Calculated properties

single Bi adatom at a close-packed step of Ta(110) by RPBE (remark: the same calculation in r2SCAN+rVV10 missed its lab check on metal adatoms) => ΔE_ads at the bottom of the step, from the free atom (negative for exothermic adsorption) -4.174 eV